Relaxed structures from a DFT study of these cases:
- a Si dangling bond (backed by three O) with added Br near the interface of SiO2 on Si(110)
- a Si dangling bond (backed by three O) near the interface of SiO2 on Si(110)

They can include metastable forms and reference structures, such as a clean host or a free molecule. Learned potentials proposed many of the starting structures, and made any amorphous part.

A periodic cell (BrH5O73Si152), relaxed in r2SCAN:
231
Lattice="10.8886 0 0 0 11.5491 0 -0.1241 0.8352 31.0585" pbc="T T T"
Si 1.533 0.317 0.636
Si 1.514 4.083 0.554
Si 7.96 6.1 0.638
Si 1.467 7.892 0.642
Si 7.944 2.156 0.652
Si 2.858 6.017 0.739
Si 2.748 9.866 0.71
Si 6.632 0.213 0.826
Si 2.919 2.207 0.796
Si 6.693 4.135 0.849
Si 8.071 9.926 0.796
Si 6.675 8.039 0.856
Si 0.02 4.111 2.44
Si 9.524 6.045 2.443
Si 0.018 0.29 2.494
Si 9.508 2.191 2.454
Si 0.003 7.961 2.518
Si 9.539 9.904 2.616
Si 4.077 6.039 2.735
Si 4 9.886 2.704
Si 5.357 0.247 2.762
Si 4.073 2.212 2.804
Si 5.418 4.125 2.785
Si 5.384 7.997 2.783
Si 1.297 0.28 4.507
Si 8.187 2.192 4.46
Si 1.29 4.125 4.473
Si 8.196 6.046 4.454
Si 1.298 7.965 4.514
Si 6.822 0.267 4.577
Si 2.641 2.206 4.62
Si 6.847 4.123 4.602
Si 2.652 6.044 4.575
Si 6.834 7.971 4.601
Si 2.637 9.897 4.583
Si 8.187 9.898 4.557
Si 9.502 2.195 6.423
Si 10.851 4.125 6.423
Si 9.501 6.052 6.424
Si 5.424 0.275 6.476
Si 10.858 0.275 6.455
Si 4.06 2.203 6.494
Si 5.435 4.124 6.487
Si 4.059 6.044 6.469
Si 5.427 7.97 6.491
Si 10.859 7.97 6.46
Si 4.056 9.897 6.471
Si 9.51 9.898 6.489
Si 1.347 0.274 8.376
Si 6.773 0.274 8.399
Si 2.702 2.202 8.406
Si 8.134 2.199 8.351
Si 1.338 4.125 8.35
Si 6.777 4.125 8.409
Si 2.705 6.047 8.389
Si 8.132 6.053 8.353
Si 1.347 7.971 8.38
Si 6.771 7.974 8.419
Si 2.707 9.897 8.403
Si 8.133 9.898 8.397
Si 4.055 2.2 10.328
Si 9.503 2.197 10.269
Si -0.031 4.128 10.27
Si 5.416 4.125 10.328
Si 4.059 6.051 10.313
Si 9.5 6.055 10.272
Si -0.018 7.974 10.307
Si 5.418 7.977 10.348
Si 4.055 9.897 10.339
Si 9.509 9.896 10.306
Si -0.023 11.821 10.298
Si 5.413 11.822 10.32
Si 2.676 2.2 12.232
Si 8.139 2.195 12.19
Si 1.327 4.134 12.198
Si 6.787 4.127 12.237
Si 2.694 6.055 12.224
Si 8.143 6.057 12.199
Si 1.331 7.978 12.25
Si 8.157 9.898 12.23
Si 1.326 11.817 12.236
Si 6.786 11.812 12.227
Si 6.784 7.986 12.274
Si 2.694 9.9 12.268
Si 4.066 2.184 14.124
Si 9.514 2.193 14.09
Si -0.033 4.125 14.116
Si 5.408 4.114 14.15
Si 4.082 6.071 14.124
Si 9.494 6.062 14.118
Si 5.413 11.822 14.14
Si -0.025 7.978 14.186
Si 5.414 7.998 14.208
Si 4.032 9.905 14.219
Si 9.496 9.894 14.166
Si -0.026 11.818 14.167
Si 1.456 4.106 15.94
Si 8.198 2.198 16.016
Si 2.712 6.066 16.014
Si 8.059 6.056 15.979
Si 8.075 9.911 16.048
Si 2.769 2.167 16.066
Si 6.773 4.097 16.061
Si 1.299 7.968 16.149
Si 1.323 11.852 16.11
Si 6.772 11.854 16.053
Si 6.7 7.996 16.193
Si 2.666 9.9 16.174
Si 0.155 4.191 17.826
Si 9.489 5.942 17.792
Si 9.624 2.323 17.909
Si 9.423 9.966 17.945
Si 4.112 2.187 18.016
Si 5.444 4.119 18.023
Si 4.018 5.996 17.954
Si 10.675 7.96 17.993
Si -0.044 11.824 18.049
Si 5.447 11.8 17.999
Si 5.272 7.947 18.158
Si 3.976 9.98 18.167
O 8.565 2.759 19.1
O 8.584 5.519 19.115
H 3.201 2.187 19.2
O 0.979 4.336 19.262
O 3.046 5.989 19.283
O 8.541 10.095 19.338
O 6.425 11.706 19.321
O 6.362 4.146 19.403
O 0.848 11.613 19.423
O 6.056 7.67 19.601
O 3.115 10.287 19.555
Si 7.954 4.139 19.695
Si 1.873 5.339 20.173
Si 7.442 10.856 20.241
Si 0.251 7.915 20.282
Si 1.751 10.651 20.372
O 0.99 6.549 20.78
O 1.039 9.253 20.754
H 9.81 7.946 20.918
Si 6.103 8.199 21.123
O 6.685 9.706 21.092
O 8.331 4.102 21.241
O 8.104 11.917 21.266
O 2.5 4.504 21.388
O 4.633 8.279 21.817
O 1.936 11.417 21.776
O 6.963 7.198 22.086
O 3.08 2.083 22.288
O 4.949 3.956 22.278
Si 3.351 3.668 22.442
Si 8.752 4.587 22.702
Si 7.72 0.833 22.77
O 6.6 1.994 22.791
O 9.191 6.151 22.781
Si 2.1 0.974 22.942
O 9.994 3.72 23.236
Si 6.079 3.423 23.326
Si 8.093 7.244 23.265
O 0.729 1.675 23.45
Si 4.463 8.359 23.427
O 8.443 8.827 23.437
O 9.046 1.287 23.545
O 7.374 4.368 23.548
O 7.081 11.116 23.502
O 3.242 9.313 23.843
Si 10.227 2.292 23.969
O 2.897 4.033 23.963
O 4.088 6.872 23.979
O 5.846 8.914 24.087
Si 7.271 9.694 24.185
O 2.776 11.838 24.252
H 0.53 9.294 24.633
O 5.311 3.371 24.76
O 7.787 6.817 24.818
O 0.919 10.138 24.868
Si 2.524 10.355 24.855
Si 3.835 3.799 25.269
Si 3.48 6.66 25.47
O 1.874 6.911 25.507
O 10.126 2.548 25.573
O 7.678 9.914 25.739
O 10.213 7.197 25.935
Br 5.966 0.946 26.102
O 9.052 4.893 26.136
O 3.867 5.208 26.052
Si 8.754 6.482 26.078
O 3.238 2.666 26.234
O 4.182 7.749 26.398
O 3.146 10.184 26.356
Si 9.479 3.454 26.749
Si 0.76 7.066 26.67
Si 6.777 10.646 26.87
Si 4.083 9.147 27.173
O 5.574 9.702 27.288
O 8.049 7.061 27.411
O 8.171 2.805 27.453
O 1.402 1.34 27.572
O 1.069 8.372 27.565
Si 2.672 2.322 27.696
O 0.859 5.838 27.695
O 10.52 3.618 27.98
O 7.584 10.922 28.223
O 2.217 3.696 28.434
O 9.932 12.052 28.388
O 9.766 9.442 28.493
O 3.765 1.549 28.607
Si 0.826 4.508 28.59
O 3.721 8.762 28.709
Si 7.497 3.365 28.814
O 7.472 4.964 28.757
Si 7.395 6.56 28.796
Si 0.452 9.197 28.801
Si 0.611 12.143 28.759
O 5.957 2.911 28.912
O 5.857 7.065 28.895
O 1.194 10.635 28.904
Si 9.018 10.818 28.903
Si 4.817 2.099 29.7
Si 4.721 7.917 29.681
O 8.344 2.897 30.127
O 8.273 7.052 30.083
O 0.748 1.349 30.185
O 0.594 4.868 30.151
O 0.59 8.479 30.241
O 5.527 0.912 30.541
O 3.788 6.896 30.52
O 8.895 10.863 30.509
O 5.49 8.961 30.646
H 3.574 10.724 30.633
O 4 3.054 30.719
H 5.61 5.009 30.779

A periodic cell (BrH5O73Si152), relaxed in HSE06:
231
Lattice="10.8886 0 0 0 11.5491 0 -0.1241 0.8352 31.0585" pbc="T T T"
Si 1.521 4.079 0.569
Si 1.54 0.311 0.673
Si 7.945 2.16 0.687
Si 7.962 6.1 0.66
Si 1.471 7.891 0.678
Si 2.923 2.204 0.823
Si 2.864 6.017 0.753
Si 2.753 9.861 0.752
Si 8.061 9.929 0.82
Si 6.629 0.22 0.858
Si 6.695 4.137 0.881
Si 6.673 8.036 0.879
Si 0.019 0.289 2.521
Si 9.513 2.192 2.481
Si 0.024 4.111 2.455
Si 9.526 6.042 2.464
Si 0.002 7.958 2.545
Si 9.542 9.903 2.631
Si 4.005 9.883 2.738
Si 5.357 0.247 2.792
Si 4.079 2.213 2.829
Si 5.422 4.125 2.814
Si 4.081 6.036 2.752
Si 5.385 7.993 2.805
Si 1.301 0.278 4.527
Si 8.192 2.191 4.481
Si 1.291 4.125 4.487
Si 8.2 6.043 4.471
Si 1.3 7.963 4.534
Si 6.829 0.265 4.598
Si 2.641 2.205 4.636
Si 6.853 4.121 4.624
Si 2.654 6.042 4.589
Si 6.839 7.967 4.618
Si 2.638 9.894 4.608
Si 8.191 9.895 4.571
Si 9.507 2.193 6.438
Si 10.854 4.123 6.434
Si 9.506 6.049 6.436
Si 5.428 0.273 6.489
Si 10.861 0.273 6.469
Si 4.064 2.201 6.504
Si 5.437 4.122 6.501
Si 4.064 6.041 6.478
Si 5.43 7.967 6.503
Si 10.861 7.967 6.475
Si 4.062 9.894 6.487
Si 9.515 9.895 6.5
Si 1.352 0.271 8.384
Si 6.777 0.271 8.408
Si 2.706 2.199 8.412
Si 8.137 2.196 8.359
Si 1.344 4.122 8.356
Si 6.782 4.122 8.417
Si 2.709 6.044 8.395
Si 8.135 6.05 8.36
Si 1.352 7.969 8.388
Si 6.776 7.971 8.427
Si 2.711 9.894 8.414
Si 8.135 9.895 8.403
Si 4.06 2.197 10.329
Si 9.508 2.194 10.271
Si -0.026 4.125 10.271
Si 5.42 4.122 10.331
Si 4.064 6.048 10.316
Si 9.506 6.052 10.272
Si -0.014 7.971 10.309
Si 4.062 9.894 10.344
Si 9.514 9.892 10.307
Si -0.02 11.818 10.3
Si 5.418 11.819 10.324
Si 5.423 7.973 10.352
Si 2.678 2.196 12.227
Si 8.143 2.192 12.188
Si 1.332 4.131 12.194
Si 6.793 4.124 12.233
Si 2.698 6.052 12.223
Si 8.148 6.053 12.194
Si 1.337 7.975 12.247
Si 8.162 9.894 12.228
Si 1.332 11.812 12.231
Si 6.793 11.808 12.226
Si 6.791 7.982 12.273
Si 2.699 9.897 12.267
Si 4.073 2.18 14.111
Si 9.523 2.188 14.081
Si -0.028 4.122 14.108
Si 5.411 4.111 14.138
Si 4.088 6.069 14.119
Si 9.502 6.06 14.107
Si 5.418 11.818 14.133
Si -0.019 7.974 14.178
Si 5.42 7.995 14.202
Si 4.039 9.901 14.214
Si 9.502 9.889 14.16
Si -0.021 11.813 14.157
Si 1.467 4.103 15.924
Si 2.778 2.163 16.049
Si 8.205 2.194 16.001
Si 6.786 4.091 16.037
Si 2.718 6.065 16.006
Si 8.062 6.054 15.96
Si 8.077 9.906 16.037
Si 6.779 11.85 16.04
Si 1.302 7.965 16.139
Si 1.333 11.848 16.092
Si 6.702 7.991 16.187
Si 2.669 9.896 16.162
Si 0.165 4.191 17.807
Si 9.495 5.936 17.767
Si 9.638 2.323 17.887
Si 4.031 5.981 17.942
Si 9.426 9.97 17.931
Si 4.127 2.182 17.991
Si 5.462 4.108 17.993
Si 10.67 7.959 17.973
Si -0.035 11.823 18.025
Si 5.452 11.791 17.983
Si 5.271 7.941 18.153
Si 3.976 9.978 18.154
O 8.591 2.755 19.085
O 8.592 5.507 19.085
H 3.22 2.191 19.175
O 0.982 4.338 19.243
O 3.078 5.94 19.277
O 8.553 10.114 19.325
O 6.423 11.691 19.307
O 6.381 4.128 19.369
O 0.853 11.617 19.398
O 3.115 10.297 19.538
O 6.05 7.668 19.596
Si 7.968 4.131 19.67
Si 1.882 5.326 20.158
Si 7.444 10.854 20.229
Si 0.264 7.912 20.256
Si 1.749 10.656 20.35
O 1.02 6.556 20.745
O 1.042 9.255 20.717
H 9.831 7.931 20.909
Si 6.113 8.192 21.117
O 6.699 9.694 21.072
O 8.338 4.104 21.216
O 8.088 11.915 21.263
O 2.474 4.494 21.391
O 4.649 8.271 21.817
O 1.908 11.413 21.76
O 6.975 7.199 22.083
O 3.035 2.073 22.287
O 4.918 3.925 22.267
Si 3.322 3.652 22.442
Si 8.731 4.577 22.686
Si 7.701 0.819 22.768
O 6.588 1.982 22.79
O 9.182 6.136 22.778
Si 2.063 0.96 22.936
O 9.953 3.697 23.238
Si 6.055 3.41 23.311
Si 8.096 7.234 23.27
O 0.692 1.655 23.449
Si 4.473 8.352 23.424
O 8.448 8.816 23.439
O 7.34 4.372 23.508
O 7.061 11.096 23.486
O 9.02 1.264 23.556
O 3.266 9.324 23.827
Si 10.195 2.275 23.975
O 2.884 4.019 23.966
O 4.074 6.878 23.982
O 5.86 8.887 24.085
Si 7.274 9.683 24.179
O 2.741 11.825 24.243
H 0.563 9.242 24.573
O 5.298 3.362 24.748
O 7.808 6.808 24.826
Si 2.524 10.337 24.844
O 0.928 10.08 24.857
Si 3.827 3.793 25.266
Si 3.485 6.664 25.478
O 1.883 6.923 25.539
O 10.102 2.538 25.578
O 7.683 9.92 25.726
O 3.869 5.206 26.04
O 10.221 7.172 25.967
Br 6.01 0.969 26.103
O 9.041 4.88 26.15
Si 8.758 6.469 26.095
O 3.237 2.668 26.244
O 3.149 10.166 26.342
O 4.203 7.744 26.403
Si 0.767 7.064 26.702
Si 9.481 3.449 26.764
Si 6.795 10.658 26.859
Si 4.1 9.148 27.166
O 5.579 9.729 27.265
O 8.05 7.044 27.427
O 8.188 2.807 27.498
O 1.423 1.331 27.613
O 1.059 8.366 27.603
Si 2.687 2.322 27.712
O 0.886 5.839 27.722
O 10.542 3.624 27.972
O 7.607 10.918 28.208
O 2.23 3.693 28.445
O 9.95 12.045 28.423
O 9.771 9.441 28.538
O 3.793 1.563 28.614
Si 0.842 4.504 28.603
O 3.752 8.77 28.705
O 7.473 4.965 28.79
Si 7.401 6.558 28.818
Si 0.454 9.194 28.839
Si 0.628 12.133 28.794
Si 7.512 3.37 28.854
O 5.867 7.067 28.916
O 1.203 10.625 28.936
Si 9.021 10.819 28.923
O 5.977 2.91 28.957
Si 4.825 2.104 29.728
Si 4.729 7.922 29.693
O 8.272 7.047 30.107
O 0.763 1.331 30.221
O 8.356 2.914 30.17
O 0.611 4.852 30.165
O 0.594 8.486 30.28
O 3.782 6.915 30.529
O 8.859 10.873 30.521
O 5.524 0.919 30.576
O 3.995 3.049 30.741
O 5.495 8.955 30.668
H 3.579 10.717 30.677
H 5.608 5.008 30.815
